HSE06 hybrid DFT gives hexagonal Zr<sub>12</sub>C<sub>6</sub>As<sub>2</sub>PSe<sub>3</sub> (P-62m) a DOS within ~0.4 eV of E<sub>F</sub> of 0.305 states/eV per atom and an excess enthalpy over a mechanical mixture of P-6m2 Zr<sub>4</sub>C<sub>2</sub>PSe and P-6m2 Zr<sub>4</sub>C<sub>2</sub>AsSe of 2.480 meV/atom. TM predicts that substitutional P on the As site in tetragonal Sc<sub>4</sub>AsSe<sub>3</sub> (I4/mmm) (1 of 4 replaced) has a DOS within ~0.4 eV of E<sub>F</sub> of 0.489 states/eV per atom. r2SCAN meta-GGA predicts that a neutral vacancy on the In sublattice (site 1 of 2) in tetragonal CaIn<sub>6</sub>Ga (P4/mmm) (simulation box of 32 atoms) has a DOS within ~0.4 eV of E<sub>F</sub> of 0.446 states/eV per atom. r2SCAN meta-GGA predicts that rhombohedral Ta<sub>2</sub>W<sub>3</sub> (R-3m) has a DOS within ~0.4 eV of E<sub>F</sub> of 0.473 states/eV per atom. OFR2 predicts that hexagonal Ba<sub>2</sub>Sr<sub>3</sub>Ga<sub>5</sub>Sn (P-6m2) (remark: doubtful) has a DOS within ~0.4 eV of E<sub>F</sub> of 0.315 states/eV per atom. HSE06 hybrid DFT gives a neutral Ta antisite on the Ga site (site 1 of 2) in tetragonal TaRh<sub>5</sub>Ga<sub>4</sub> (P4/mmm) (simulation box of 40 atoms) a DOS within ~0.4 eV of E<sub>F</sub> of 0.259 states/eV per atom. r2SCAN+rVV10 predicts that a neutral Ge antisite on the Mn site in orthorhombic MnNiGe (simulation box of 24 atoms) has a DOS within ~0.4 eV of E<sub>F</sub> of 0.446 states/eV per atom, a near-E<sub>F</sub> spin polarization of -14.79 %, a total magnetization of the cell of 23.94 μB and a maximum atom-resolved spin moment of 3.680 μB. OFR2 predicts that substitutional Cu on the Ni site (next to 9 Ni and 3 Pd) in trigonal Co<sub>4</sub>Pd<sub>3</sub>Ni<sub>3</sub> (P3m1) (doped with 16.7% copper) has a DOS within ~0.4 eV of E<sub>F</sub> of 1.070 states/eV per atom, a near-E<sub>F</sub> spin polarization of -65.50 %, a total magnetization of the cell of 19.58 μB and a maximum atom-resolved spin moment of 1.940 μB. r2SCAN+rVV10 gives monoclinic Mn<sub>2</sub>FePtPd<sub>8</sub> (Cm) a DOS within ~0.4 eV of E<sub>F</sub> of 0.676 states/eV per atom, a near-E<sub>F</sub> spin polarization of -23.04 % and a maximum atom-resolved spin moment of 4.221 μB. EV93 gives substitutional Ni on the Pt site (site 1 of 2) in D0c Pt<sub>3</sub>Al (1 of 24 replaced) a DOS within ~0.4 eV of E<sub>F</sub> of 0.560 states/eV per atom. MS1 predicts that tetragonal MoPt<sub>6</sub>Pd (P4/mmm) has a DOS within ~0.4 eV of E<sub>F</sub> of 0.987 states/eV per atom. r2SCAN meta-GGA gives a neutral vacancy on the Te sublattice (next to 3 Zr) in rhombohedral Zr<sub>3</sub>TaTe<sub>8</sub> (R-3m) (simulation box of 24 atoms) a DOS within ~0.4 eV of E<sub>F</sub> of 0.528 states/eV per atom. r2SCAN meta-GGA gives substitutional Be on the Cu site in L10 AuCu (1 of 16 replaced) a DOS within ~0.4 eV of E<sub>F</sub> of 0.281 states/eV per atom. DFT (PBEsol) gives substitutional As on the Si site in tetragonal ordered LaNiGe<sub>0.5</sub>Si<sub>0.5</sub> (P4mm) (1 of 4 replaced) a DOS within ~0.4 eV of E<sub>F</sub> of 0.842 states/eV per atom. MS-PBEl gives substitutional P on the O site in cubic NaPt<sub>3</sub>O<sub>4</sub> (Pm-3n) (1 of 16 replaced) a DOS within ~0.4 eV of E<sub>F</sub> of 0.240 states/eV per atom. r2SCAN meta-GGA gives hexagonal IrAl<sub>3</sub> (P6<sub>3</sub>/mmc) a DOS within ~0.4 eV of E<sub>F</sub> of 0.194 states/eV per atom. HSE12s predicts that substitutional Be on the Fe site in L12 Fe<sub>3</sub>Ga (Pm-3m) (doped with 16.7% beryllium) has a DOS within ~0.4 eV of E<sub>F</sub> of 0.293 states/eV per atom, a near-E<sub>F</sub> spin polarization of -27.52 %, a total magnetization of the cell of 14.24 μB and a maximum atom-resolved spin moment of 3.107 μB. DFT (PBEsol) predicts that As substituting for N (next to 2 Mg and 4 Zr) in MgZr3N4 (I4/mmm) (1 in 20) has a DOS within ~0.4 eV of E<sub>F</sub> of 0.219 states/eV per atom. DFT (PBEsol) predicts that Ag substituting for Zn in La3Zn2Ga (P4/mmm) (1 in 8) has a DOS within ~0.4 eV of E<sub>F</sub> of 0.899 states/eV per atom. HSE06 hybrid DFT predicts that a neutral C vacancy in Sc4GaC2Sb (P-6m2) (32-atom cell) has a DOS within ~0.4 eV of E<sub>F</sub> of 0.327 states/eV per atom. HSE06 hybrid DFT gives substitutional Hf on the Nb site (14-fold site) in orthorhombic Nb<sub>3</sub>GaC (Cmcm) (1 of 18 replaced) a DOS within ~0.4 eV of E<sub>F</sub> of 0.351 states/eV per atom. r2SCAN+SOC predicts that substitutional Bi on the P site in trigonal YCo<sub>2</sub>P<sub>2</sub> (P-3m1) (1 of 12 replaced) has a DOS within ~0.4 eV of E<sub>F</sub> of 0.654 states/eV per atom. AM05 gives trigonal Ta<sub>2</sub>MoCo<sub>9</sub> (P-3m1) a DOS within ~0.4 eV of E<sub>F</sub> of 1.002 states/eV per atom. SOGGA gives a neutral Ge self-interstitial in orthorhombic GeSi<sub>8</sub>C (Imm2) (simulation box of 50 atoms) a DOS within ~0.4 eV of E<sub>F</sub> of 0.065 states/eV per atom. DFT (PBEsol) predicts that neutral Ni_Pd in Ni2PdIrSi2 (P4mm) (24-atom supercell) has a DOS within ~0.4 eV of E<sub>F</sub> of 0.401 states/eV per atom. rev-vdW-DF2 predicts that PtNi2Te3SeS2 (P1) has a DOS within ~0.4 eV of E<sub>F</sub> of 0.467 states/eV per atom and an excess enthalpy over a mechanical mixture of R3 PtNi<sub>2</sub>Te<sub>3</sub>Se<sub>3</sub> and R3 PtNi<sub>2</sub>Te<sub>3</sub>S<sub>3</sub> of 2.478 meV/atom. r2SCAN+D3(BJ) gives a neutral S antisite on the As site in monoclinic AsS (C2/m) (simulation box of 36 atoms) (remark: doubtful: it relaxed to a cell whose proportions differ from the given one's by over 8%) a DOS within ~0.4 eV of E<sub>F</sub> of 0.070 states/eV per atom. r2SCAN meta-GGA gives orthorhombic Hf<sub>3</sub>MoC<sub>3</sub>N (Amm2) a DOS within ~0.4 eV of E<sub>F</sub> of 0.317 states/eV per atom. r2SCAN meta-GGA predicts that a neutral Mn antisite on the Ga site in tetragonal MnCoGa<sub>2</sub> (I4/mmm) (simulation box of 32 atoms) (remark: doubtful: it relaxed to a cell whose proportions differ from the given one's by over 8%) has a DOS within ~0.4 eV of E<sub>F</sub> of 0.444 states/eV per atom, a near-E<sub>F</sub> spin polarization of 0.41 %, a total magnetization of the cell of 4.153 μB and a maximum atom-resolved spin moment of 3.685 μB. optPBE-vdW predicts that MgY2CoC (P4/mmm) has a DOS within ~0.4 eV of E<sub>F</sub> of 0.613 states/eV per atom. r2SCAN meta-GGA predicts that rhombohedral BaRhZn<sub>2</sub> (R3m) has a DOS within ~0.4 eV of E<sub>F</sub> of 0.483 states/eV per atom. r2SCAN meta-GGA predicts that orthorhombic ScPtAl (Pnma) has a DOS within ~0.4 eV of E<sub>F</sub> of 0.479 states/eV per atom.